DFT results

| compound | case | method | remark | E_seg (vs. film center, < 0 favorable) [eV per Sr] |
|---|---|---|---|---|
| m-Hf0.5Zr0.5O2 (111) slab in vacuum (P21/c, 6 cation layers) | plane-by-plane Hf–Zr alternation, no passivation, Sr_Hf ×1 and V_O ×1 per 49 Å², dopants in the second cation plane | PBEsol on r²SCAN+rVV10 geometries | the same calculation in r2SCAN+rVV10 missed its lab check | -1.200 |